First-principles data

Q: What does the Bethe-Salpeter equation for an X-ray absorption spectrum (on r2SCAN's bands) give for BaSnF6 in R-3?
A: The cross-section at the first peak of the F K edge by the Bethe-Salpeter equation is 1.34 Mb.

Q: What does the Bethe-Salpeter equation for an X-ray absorption spectrum (on r2SCAN's bands) give for antimony trifluoride in Ama2, orthorhombic (remark: at one of F's 2 sites)?
A: The cross-section at the first peak of the F K edge by the Bethe-Salpeter equation is 1.33 Mb.

Q: What does the Bethe-Salpeter equation for an X-ray absorption spectrum (on r2SCAN's bands) give for LiAsF6 in R-3?
A: The cross-section at the first peak of the F K edge by the Bethe-Salpeter equation is 2.01 Mb.

Task: estimate the the Bethe-Salpeter equation for an X-ray absorption spectrum (on r2SCAN's bands) result for tin(IV) fluoride in I4/mmm, tetragonal (remark: at one of F's 2 sites).
Answer: cross-section at the first peak of the F K edge by the Bethe-Salpeter equation 1.50 Mb